First-principles data

Crystal & Space group & System & Method & Remark & Result & lab value \\
\hline
trigonal GaAlAsSb & #156 & biaxially strained by +2% in the (0001) plane, cell otherwise fixed & PBEsol & - & energy relative to the unstrained cell 9.090 meV/atom; mean in-plane stress, positive in tension 2.803 GPa & - \\
Re$_2$SSe$_3$ & #156 & - & PBE+D3(BJ) & - & density 9.649 g/cm³; mean distance to the nearest neighbour 2.484 Å; lattice constant a 3.169 Å; lattice constant c 12.69 Å; mean distance from the Re site to its 6 nearest neighbours 2.504 Å & - \\
zinc-blende Si$_{0.5}$Ge$_{0.5}$ & #216 & +2% [111] uniaxial strain & PET-OMAD-S (machine-learned potential) & - & volume 21.5 Å³/atom & - \\
rhombohedral Li$_2$NbTaO$_6$ & #148 & R$\bar{3}$-ordered, unlike-pair fraction 0% & PBE & - & density 5.542 g/cm³; mean distance to the nearest neighbour 1.960 Å; lattice constant a 5.250 Å; lattice constant c 28.90 Å & - \\
tetragonal LuNbO$_4$ & #115 & - & r2SCAN & - & lowest optical phonon at the zone centre (negative if imaginary) -188.9 cm⁻¹ & - \\
MoSSe & - & isolated sheet, biaxial in-plane strain ε = +1% & rSCAN & - & electron affinity 4.41 eV & - \\
orthorhombic AlTaO$_4$ & #65 & - & PBEsol & without LO-TO splitting & top optical phonon 841 cm-1 & - \\
GeSiO4 & I-4 & -1.2% biaxial strain in the (110) plane & r2SCAN & doubtful & hole mass (harmonic mean over directions) 4.337 m_e & - \\
rhombohedral Bi$_2$FeAlO$_6$ & #146 & -1.2% [1$\bar{1}$00] uniaxial strain & HSE06 & not the ground state; doubtful: the step to a band edge, which was taken from another method's bands, may not hold here & calculated band gap 3.15 eV & - \\
cubic Cs$_2$LiIrC$_6$N$_6$ & #225 & biaxially strained by +2.4% in the (001) plane & LDA & - & energy relative to the unstrained cell 5.458 meV/atom; mean in-plane stress, positive in tension 1.831 GPa & - \\
hexagonal Eu$_2$AgCuP$_2$ & #187 & - & PBEsol & doubtful & density of states within about 0.2 eV of the Fermi level 0.875 states/eV per atom; spin polarisation near the Fermi level 95.02 % & - \\
MgZnS2 & Cm & +2.4% biaxial strain in the (001) plane & PBE & - & energy relative to the unstrained cell 8.367 meV/atom; mean in-plane stress, positive in tension 2.559 GPa & - \\
tetragonal MnGe$_3$Se$_3$Te & #123 & - & PBE & not the ground state & net moment 0.62 μB/atom & - \\
orthorhombic ordered InTe$_{0.5}$S$_{0.5}$ & #69 & biaxially strained by -1.6% in the (001) plane & r2SCAN & - & longest distance from Te to its first shell of neighbours 2.800 Å; strain normal to the (001) plane 1.119 % & - \\
AsSbI6 & - & sheet & PBE & - & lowest optical phonon at the zone centre (negative if imaginary) 23.63 cm⁻¹ & - \\
hexagonal MoAl$_5$ & #182 & +1% [0001] uniaxial strain & PET-OMat-S (machine-learned potential) & - & energy relative to the unstrained cell 1.120 meV/atom; uniaxial stress, positive in tension 2.434 GPa & - \\
HfPtSe4 & P2/m & - & PBE+D3(BJ) & - & volume 22.5 Å³/atom & - \\
cubic LiCdF$_3$ & #221 & - & PBE & - & lowest optical phonon at the zone centre (negative if imaginary) -96.82 cm⁻¹; mean electronic relative permittivity 3.401; long-wavelength refractive index (mean over directions) 1.844; birefringence (extraordinary less ordinary index) 0.000 & - \\
hexagonal MnS & #194 & at 9 GPa & PBE & - & density of states at the Fermi level 0.241 states/eV per atom; largest spin moment on one atom 2.908 μB & MnS (α, Fm-3m) at ambient pressure: ordered moment = 5 μB (for Mn, low temperature, neutron diffraction) \\
Hf3Ta2Al3 & P63/mcm & - & PBEsol & - & energy of formation -0.31 eV/atom & - \\
rhombohedral HfTa$_2$Nb$_2$Si$_5$ & #160 & - & SevenNet-0 (machine-learned potential) & doubtful: it relaxed to a cell whose proportions differ from the given one's by over 8% & volume 17.2 Å³/atom & - \\
TaNbC & P-3m1 & -1.5% biaxial strain in the (11-20) plane & LDA & doubtful & energy relative to the unstrained cell 9.935 meV/atom & - \\
rhombohedral ordered MnS$_{0.5}$Te$_{0.5}$ & #166 & - & PBEsol & - & mean Fermi velocity 2.237 10⁵ m/s; largest spin moment on one atom 3.687 μB & - \\
trigonal SnHf$_3$O$_8$ & #156 & biaxially strained by -3% in the (10$\bar{1}$0) plane & MACE-MPA-0+D3(BJ) (machine-learned potential) & - & volume 28.4 Å³/atom & - \\